First-principles data

formula & space group & system & method & remark & result \\
\hline
diamond cubic silicon & - & Au–Mn complex (Au_Si–Mn_i), charge -1, spin 5/2, about C3v symmetry, nucleus: Si with 3 Si at 2.32 Å and 1 Au at 2.33 Å, 4.84 Å from the atom with the most spin & r2SCAN on HSE06 geometries & sensitive to the k-mesh; the isotropic part lacks core polarization & ²⁹Si a_iso 4.07 MHz; ²⁹Si anisotropic HFCC A_aniso (A∥ = A_iso + 2A_aniso) 0.03 MHz \\
4H-silicon carbide & P6_3mc & C–Si complex (C_Si–Si_C), 4H polytype, charge +1, spin 1/2, on the hexagonal site of C and the quasi-cubic site of Si, about Cs symmetry, nucleus: Si with 3 C at 1.86 to 1.87 Å and 1 Si at 2.21 Å, 2.21 Å from the atom with the most spin & r2SCAN on HSE06 geometries & the isotropic part lacks core polarization & ²⁹Si a_iso 11.2 MHz; ²⁹Si anisotropic HFCC A_aniso (A∥ = A_iso + 2A_aniso) 0.75 MHz \\
surface reaction MoN(PF3)2(ads) → MoN(PF3)(ads) + PF3(ads) on Mo/N-terminated β-Mo2N(001) & - & - & rev-vdW-DF2 & this method missed its lab check; the barrier may be too low, as DFT didn't follow the whole path; an earlier saddle may be higher & E_TS − E_IS, with the adsorbed reactant as initial state 0.84 eV \\
CaCuSn & Imm2 & r2SCAN structure, axes a < c < b & r2SCAN + Boltzmann transport with a constant relaxation time & this method missed its lab check on Hall coefficients for a constant mean free path; so anisotropic that a polycrystal's value can lie far from the mean & ordinary low-field Hall coefficient R_H for B ∥ a at 295 K (negative for electrons) 5.02 ×10⁻¹⁰ m³/C; 295 K ordinary Hall coeff. (low field, B along b, − for electrons, + for holes) 13.4 ×10⁻¹⁰ m³/C; low-field ordinary Hall coefficient R_H at 295 K for B ∥ c 5.83 ×10⁻¹⁰ m³/C; direction-averaged initial slope dρ_H/dB of the ordinary Hall resistivity at 295 K (negative if electron-like) 8.07 ×10⁻¹⁰ m³/C \\
reaction Rh(MeCp)(chd)* → Rh(cyclo[C(CH2)CHCHCHCH])(chd)* + H* on Rh(211) precovered with 7.3 CO per nm² & - & 1.78 nm² cell, chd: 1,3-cyclohexadiene & RPBE//rev-vdW-DF2 & the barrier may be too high, as the path starts above the reactants' lowest state & energy of the activated complex relative to the reactant in the gas phase 1.80 eV; ΔΔE_TS (covered − clean, each vs. gas phase) 1.29 eV \\
Cd-substituted wurtzite ZnS (16.7% cation-site substitution) & - & zero stress, one Zn40Cd8S48 special quasirandom structure (SQS) & GGA-PBEsol & not checked against measurements & c-axis longitudinal acoustic velocity with piezoelectric stiffening 5.62 km/s \\
β-gallium oxide & C2/m & K incorporated on the Ga sublattice (K_Ga), charge +2, spin 2, on the Ga site with 4 O at a mean 1.84 Å, about C1 symmetry, nucleus: Ga with 6 O at 1.87 to 2.10 Å, 5.26 Å from the atom with the most spin & HSE & a lower, rearranged state exists; the ground state is unsure & nuclear quadrupole coupling constant (NQCC) of gallium-69 -19.7 MHz; asymmetry parameter η 0.42; N↑ − N↓ in the atom's Voronoi cell -0.008 electrons; local s-channel spin population (PAW-sphere projection) -0.006 electrons; p contribution to the site's PAW-sphere spin magnetisation -0.008 electrons; integrated d spin density inside the atomic PAW sphere 0.003 electrons \\
outward migration of atomic fluorine at the silicon-terminated (111) surface of NiSi2 & - & 5.9 F/nm² adlayer (3/cell), weakest-bound atom, 2.58–5.16 Å deep → subsurface ≤ 2.58 Å deep, most stable site of each range, rest on the surface & RPBE on rescaled rev-vdW-DF2 geometries & not checked against measurements; a whole plane shifted sideways, so it may depend on the slab's size & overall electronic energy barrier (w/o ZPVE) 0.60 eV \\
the reaction SiI2N(CH3)2* → N(CH3)2* + SiI2* on Si-terminated ZrSi2(021) (axes c < a < b) & - & - & harmonic transition-state theory on optB88-vdW//rev-vdW-DF2 & the same calculation in rev-vdW-DF2 missed its lab check on barriers; the barrier may be too low, as DFT didn't follow the whole path & log10(k_1/s⁻¹), forward step, T = 200 °C 9.2; log10(k_1/s⁻¹), forward step, T = 300 °C 9.9; log10(k_1/s⁻¹), forward step, T = 400 °C 10.4; log10 of the site-normalized backward rate constant in s⁻¹ at unit coverages, 300 °C 4.9 \\
HfZrO4 & Pc & Ta on Hf's site next to a vacancy of O, polar orthorhombic phase, Hf and Zr in alternate (001) planes, charge -1, on the O site with 2 Hf at 2.12 to 2.24 Å and 2 Zr at 2.15 to 2.26 Å, atom: O with 1 Ta at 1.96 Å and 2 Zr at 2.08 to 2.14 Å, 2.0 Å from the defect & r2SCAN ΔSCF & such values missed their lab check & O 1s binding energy shift with respect to the corresponding site in the pristine bulk 0.35 eV; O 1s core-level binding energy shift relative to the average over O sites in the perfect crystal 0.13 eV; O 1s initial-state CLS vs. the equivalent site in defect-free bulk 0.48 eV; final-state relaxation contribution to the O 1s BE shift from the perfect-lattice value at the same site -0.13 eV \\
OH-covered a-InGaZnO4 with 6.9 OH nm⁻² & - & reaction O-SiCl3* + H2O → O-SiCl2(OH)* + HCl (co-reactant's ligand exchange; following O-H* + SiCl4 → O-SiCl3* + HCl; the grafted Si is bonded to one O of the surface), surface cell area 1.16 nm² & RPBE//r2SCAN+rVV10 & r2SCAN+rVV10 missed its lab check on barriers; a lower path may exist; one patch of a glass that a learned potential made & forward reaction barrier from the adsorbed state 1.23 eV; E_TS relative to separated reactants 0.90 eV; reverse barrier height with respect to the products in their adsorbed state 0.91 eV \\
fluorinated monoclinic HfO2(001), with 7.6 bridging F per nm² & - & Si atom (bonded to 2 N and 2 C) of intact adsorbed SiMe2(NMe2)2, coverage 0.95 per nm² & r2SCAN ΔSCF on r2SCAN+rVV10 geometries & its lab check passed, but had no case like this; one of several forms of this termination; the surface is metastable, as it has a lower form & E_B(Si 2p3/2) (adsorbate-free surface E_vac = 0, calibrated to one experimental line) 106.67 eV \\
zinc-blende gallium arsenide & F-43m & Mg–O complex (Mg_Ga–O_As), charge -2, atom: Mg with 1 O at 1.99 Å, 3 As at 2.69 to 2.74 Å and 1 Ga at 2.87 Å, part of the defect & r²SCAN & - & ground-state Bader charge of Mg 1.59 e \\
gaseous SiBr(NMe2)2 & - & name: bromobis(dimethylamido)silicon & binary-encounter-Bethe (BEB) theory on G0W0 levels//ωB97X-D3(BJ) & not checked against measurements & total ionisation cross section σ_ion for 50 eV electrons 24.0 Å²; total ionisation cross section σ_ion for 70 eV electrons 24.9 Å²; total ionisation cross section σ_ion for 100 eV electrons 23.9 Å²; total ionisation cross section σ_ion for 200 eV electrons 18.5 Å²; total ionisation cross section σ_ion for 500 eV electrons 10.6 Å²; total ionisation cross section σ_ion for 1000 eV electrons 6.39 Å² \\
aqueous-phase scission of the scandium–nitrogen bond in ScF2(H2O)-NHSc(OH)2(H2O) (a molecular model for ScN) by the F⁻ ion & - & 3 additional explicit H₂O, etchant at 1 mol L⁻¹, path starting with binding of the new group at the metal center & PBE0-D3(BJ)/SMD//B3LYP-D4 & this method missed its lab check; the change with temperature is unreliable; the metal has fewer neighbors than in many solids, so may react far more easily than its film; the metal may hold too few waters; ωB97M-V's barriers on metals are below measured ones; forms with a further bridge, which can be much lower, were left out & log10(k_Eyring/s⁻¹) per bond at 80 °C with 1 mol/L etchant 5.2 \\
Mo3Al & Pm-3n & vacancy-mediated Si diffusion, Si on an Mo site next to an Mo vacancy, the lowest-energy complex having Si shifted to Al's site, μ limits set by elemental references or spontaneous vacancies, other phases excluded & optB86b-vdW on r2SCAN geometries & the same calculation in r2SCAN missed its lab check; an upper bound; diffusion in real samples may be far faster & Q with thermal equilibrium vacancies (Mo-rich limit) 4.74 eV; Q with thermal equilibrium vacancies (Al-rich limit) 4.44 eV \\
amorphous GaZnO_x (Ga/Zn = 5/1) & - & O atom (bonded to 3 Ga; 3.69 Å from the defect) at interstitial H (charge -1; as H on metal; nearest metals Zn at 1.6 Å, Ga at 1.8 Å, Ga at 2.7 Å, Ga at 2.8 Å and Ga at 2.8 Å) & r²SCAN & not checked against measurements; a learned potential made the glass; usually not the lowest form at this charge; without the cell's charged background, about 0.2 eV higher per unit of positive charge; with the core hole its sign may differ & initial-state O 1s binding energy relative to the average for oxygen in the defect-free film -0.11 eV; initial-state oxygen 1s core-electron binding energy minus that of the same atom without the defect -0.12 eV \\
Si dangling bond backed by two Si and one Ge near the interface of the HfO2/SiO2 stack on Si0.75Ge0.25(001) strained to Si & - & 0.4 Å into the Si0.75Ge0.25 from interface 1, the upper (001) face of Si0.75Ge0.25 against SiO2, total charge 0, reaction: Si-H + HF → Si-F + H2 & HSE & one path at one site in one model; the molecule starts bonded to another atom; not checked against measurements & forward barrier height 2.33 eV; reaction energy (negative = exothermic) -0.19 eV \\
a parallel bilayer of GaSe-type AlSe sliding from AbbA BccB to AbbA CaaC stacking & - & sites lettered from the bottom, anions in capitals & optB86b-vdW & not checked against measurements; sensitive to the choice of valence shells & formation energy of a shear domain wall within the FK model 0.634 eV/nm; tensile DW energy (FK model) 1.028 eV/nm; FK-model width of a tensile domain boundary 7.11 nm \\
Si2H6 adsorbed on Br-precovered Mo(321) with 6.3 Br atoms per nm² & - & 1.11 nm² surface supercell & r2SCAN+rVV10//rev-vdW-DF2 & the same calculation in rev-vdW-DF2 missed its lab check on clean surfaces; an adsorbed state may be short-lived; it may split as it lands & energy of adsorption (negative = exothermic) -1.42 eV; change in E_ads with respect to the pristine surface (positive = less strongly bound) 1.75 eV \\
isolated W adatom on Cu(111) under 3% biaxial compressive strain & - & - & GGA-PBEsol & the same calculation in r2SCAN+rVV10 missed its lab check on metal adatoms & E_ads (vs. isolated atom, negative = bound) -3.547 eV \\
splitting of surface-bound AlH(acac) into AlH and acac adsorbates on the RuAl(110) surface terminated by aluminum and ruthenium & - & acac: acetylacetonate & optB88-vdW//rev-vdW-DF2 & the same calculation in rev-vdW-DF2 missed its lab check; DFT didn't follow the whole path & E_TS − E_IS, with the adsorbed reactant as initial state 1.58 eV \\
transition state of the gas-phase ligand exchange Rh(EtCp)(chd) + AlCl3 → Rh(chd)Cl + Al(EtCp)Cl2 & - & singlet path, step 1 of 2; chd: 1,3-cyclohexadiene & ωB97X-D3(BJ) & - & Al–C separation for the bond created by the reaction 2.04 Å; Al–C Mayer BO (bond made in the reaction) 0.76 \\
2-atom indium cluster supported on monolayer PtSe2 in the 1T phase & - & best structure from the search, no reaction with the substrate & r2SCAN+rVV10 & this method missed its lab check & binding energy per atom relative to isolated adatoms (positive = bound) 0.01 eV; energy required to detach a single atom from the cluster onto the bare surface as an isolated adatom 0.02 eV; energy released per atom on forming the adsorbed cluster from free gas-phase atoms (positive if exothermic) 1.83 eV \\
tetragonal perovskite barium titanate & - & Se incorporated on the O sublattice (Se_O), 1b site, CN = 2 (Ti), d_avg = 2.05 Å & r2SCAN with HSE06 band edges & the perfect host is probably unstable at 0 K; a further charge may be stable & highest stable charge state 4 e; minimum stable charge state 0.00 e \\
(111) facet of MgO, hydroxylated to 13.1 bridging OH per nm² & - & surface Mg atom (bonded to 5 O, and to F of the adsorbate; 1.1 Å below the adsorbate-free surface's top heavy atom; Mg-O 1.99 to 2.16 Å, Mg-adsorbate F 1.96 Å) beside reacted WF6 (split into F5OW (with O from the slab, with no bond to the surface) and F (on Mg)), surface coverage 1.09 nm⁻² & r2SCAN ΔSCF on r2SCAN+rVV10 geometries & its lab check passed, but had no case like this; other products may be lower & Mg 2p3/2 binding energy shift relative to the substrate peak 0.40 eV; initial-state contribution to the substrate-referenced magnesium 2p3/2 binding-energy shift 0.23 eV; Mg 2p3/2 final-state shift vs. the substrate line 0.17 eV \\
shorted MIM capacitor with a wurtzite Al0.67Sc0.33N(0001) dielectric and Al(111) electrodes & - & 8 cation planes thick, ordered alloy with zigzag chains of the rarer cation, fcc Al strained to fit the film, abrupt single-domain model, polarized from bottom to top, with one N vacancy in the outermost layer at the bottom interface, one per 55 Å², neutral cell & PBEsol with a finer k-mesh on r2SCAN+rVV10 geometries & not checked against measurements; an electrode reconstructed & energy of vacancy formation (uncorrected, N2 reservoir at 0 K) 3.21 eV \\
clean Pt(111) & - & reaction Pt(MeCp)Me3 → Pt(MeCp)Me2* + Me* (dissociative adsorption), surface cell area 1.07 nm² & RPBE//r2SCAN+rVV10 & not checked against measurements; its electronic state is in doubt & reaction energy with the separated reactants as the zero of energy, to the product 0.38 eV \\
Pd2Si & P-62m & dissolved Zr, rich limits set by the pure elements or spontaneous vacancies, ignoring other compounds & PBEsol on r2SCAN geometries & the same calculation in r2SCAN missed its lab check; this route is in doubt & equilibrium E_a for Pd-vacancy-assisted diffusion from the ground-state site, Pd-rich 4.32 eV; activation energy for Pd-vacancy-mediated diffusion at equilibrium under Si-rich conditions, referenced to the most stable site 1.98 eV \\
Ru(10-11) with one Ru atom 4.4 Å below the surface replaced by Zr & - & - & rev-vdW-DF2 & this method missed its lab check on pure metals & substitution energy E_sub (Zr on the Ru site, elemental solid reference states) -0.43 eV \\
amorphous GaZnO_x (Ga/Zn = 1/1) & - & O atom (bonded to 2 Ga and 2 Zn; 3.03 Å from the defect) at an O vacancy holding one H (charge +1; as H on metal; the missing O was bonded to 1 Ga and 2 Zn; nearest metals Zn at 1.6 Å, Zn at 1.9 Å, Ga at 2.8 Å, Ga at 3.2 Å and Ga at 3.4 Å) & r²SCAN & not checked against measurements; a learned potential made the glass; includes a lasting rearrangement of the glass; without the cell's charged background, about 0.2 eV higher per unit of positive charge; with the core hole its sign may differ & initial-state O 1s binding energy relative to the average for oxygen in the defect-free film 0.65 eV; initial-state oxygen 1s core-electron binding energy minus that of the same atom without the defect 0.02 eV \\
amorphous InZnO_x (In/Zn = 5/1) & - & O atom (neighbours In at 2.07 Å (which has 5 O), In at 2.08 Å (5 O), In at 2.08 Å (6 O)), pristine, quenched model 6 & LAK ΔSCF on r2SCAN geometries & not checked against measurements; a learned potential made the glass & O 1s XPS binding energy shift vs. the mean over O atoms in the defect-free film -0.15 eV \\